{"formula": "silanol-terminated SiO2 (α-cristobalite, (101) face) with 4.9 single ≡Si–OH sites per nm²", "case": "C atom (in C12H14O3Y; bonded to H, 2 C and Y; one of 6 alike) of the adsorbed product of the step O-Y(MeCp)2* + O3 → O-Y(MeCp)(MeCpO3)* (earlier: Y(MeCp)3 binds at O-H and loses MeCp as MeCpH), 0.61 nm⁻² coverage", "xc": "HSE06 ΔSCF on r2SCAN+rVV10 geometries", "remark": "not checked against measurements; the product may have lower forms", "core-level C 1s binding-energy shift (relative to C bonded to H, 2 C and Y in gaseous Y(MeCp)3, C-C 1.41 Å, C-Y 2.72 Å) [eV]": -0.16}